diamond cubic Si (space group Fd-3m, #227), Scᵢ, charge +2, spin 1/2, about C3v symmetry, nucleus: Si with 4 Si at 2.34 to 2.48 Å and 1 Sc at 2.83 Å, 2.83 Å from the atom with the most spin, mean of 3 alike by PBEsol on HSE06 geometries -> Voronoi atomic spin population ρ 0.056 electrons